Simulation summary

1. tetragonal CuGa2Te4 (I-42m, tetragonal), neutral Ga on the Te site (GaTe), supercell size: 35 atoms: r²SCAN mean radial displacement of the defect's first coordination shell (positive outward) 0.111 Å, largest displacement of a host atom 0.378 Å
2. cubic MnFe2Al (F-43m, cubic), neutral missing Al atom (VAl), supercell size: 32 atoms: r²SCAN mean radial displacement of the defect's first coordination shell (positive outward) -0.360 Å, largest displacement of a host atom 0.812 Å
3. trigonal PtPd2Te6 (P-3m1, trigonal), neutral missing Pt atom (VPt), supercell size: 36 atoms: r²SCAN mean radial displacement of the defect's first coordination shell (positive outward) 0.107 Å, largest displacement of a host atom 0.244 Å
4. monoclinic La4IrSe2S (P2/m, monoclinic), neutral missing Ir atom (VIr), supercell size: 32 atoms: r²SCAN mean radial displacement of the defect's first coordination shell (positive outward) 0.118 Å, largest displacement of a host atom 0.144 Å
5. monoclinic Y4SiPTe2 (P2/m, monoclinic), neutral missing Te atom (VTe) (site 1 of 2), supercell size: 32 atoms: r²SCAN mean radial displacement of the defect's first coordination shell (positive outward) -0.011 Å, largest displacement of a host atom 0.036 Å
6. orthorhombic Fe14CoSi (Cmmm, orthorhombic), neutral Si on the Fe site (SiFe) (site 3 of 6), supercell size: 32 atoms: r²SCAN mean radial displacement of the defect's first coordination shell (positive outward) 0.002 Å, largest displacement of a host atom 0.021 Å
7. tetragonal FeNi6Ge (P4/mmm, tetragonal), neutral missing Ni atom (VNi) (next to 2 Fe, 2 Ge and 8 Ni), supercell size: 32 atoms: GGA-PBEsol mean radial displacement of the defect's first coordination shell (positive outward) -0.029 Å, largest displacement of a host atom 0.061 Å
8. rhombohedral Y8Sb3PTe4 (R-3m, rhombohedral), neutral missing Y atom (VY) (next to 3 Sb and 3 Te), supercell size: 32 atoms: r²SCAN mean radial displacement of the defect's first coordination shell (positive outward) -0.061 Å, largest displacement of a host atom 0.083 Å